PBEsol on r²SCAN+rVV10 geometries gives NaCl-type ZnO with 4 Be substituted for Zn per 16 formula units (single quasirandom supercell with P1 symmetry at zero stress, pseudocubic axes a, b, c from shortest to longest) (remark: not checked against measurements; the rock-salt cell is probably only metastable; the rock-salt cell is far from its ideal form; functionals give different forms of the rock-salt cell) an average BEC of Be along a of 1.97 e, a mean Born effective charge Z*$_{bb}$ of Be of 1.89 e, a ⟨Z*$_{cc}$⟩ of Be of 1.78 e, an average BEC of Zn along a of 2.23 e, a mean Born effective charge Z*$_{bb}$ of Zn of 2.22 e and a ⟨Z*$_{cc}$⟩ of Zn of 2.26 e.